compound & system & theory & remark & IR band intensity per simulation cell (sum over both field directions parallel to the surface) [km/mol] \\
\hline
SiO2(101) (α-cristobalite, 4.9 single silanols/nm²) & band of the Si-O stretch of OH bonded to Si (mixed with the bend of OH bonded to Si; motion of the slab's own bonds; the lower in wavenumber of 2 such; 2 modes per cell) at the reacting site after the step O-Hf(C5H5)(OH)2* + H2O → O-Hf(OH)3* + CpH (earlier: HfCp(NMe2)3 binds at O-H and loses NMe2 as HNMe2, then H2O replaces the grafted group's NMe2 with OH, releasing HNMe2 (twice)), 1.6 nm² cell & PBEsol & not checked against measurements; the product may have lower forms; rough, from few k-points & 360 \\